Simulation summary

DFT-LDA run on FePtNi6 in Fm-3m (remark: doubtful: it includes the strain energy of another functional's geometry) finished: ΔH_mix relative to PtNi3 (Pm-3m) and FeNi3 (Pm-3m) = 17.02 meV atom⁻¹